First-principles data

Calculations on Ni5Ag3 (space group Pmm2) with MACE-MPA-0 (machine-learned potential) (remark: without LO-TO splitting) yield a top zone-centre optical mode of 233 cm-1. With optB86b-vdW, we obtain for hexagonal ThBi (space group P6_3/mmc) (remark: without LO-TO splitting) a top zone-centre optical mode of 125 cm-1. With MACE-MPA-0 (machine-learned potential), we obtain for rhombohedral AgAu3Bi4O8 (space group R-3m) (remark: without LO-TO splitting) a top zone-centre optical mode of 500 cm-1. Calculations on tetragonal Ni2CuAl (space group P4/mmm) with DFT (PBEsol) (remark: without LO-TO splitting) yield a top zone-centre optical mode of 331 cm-1.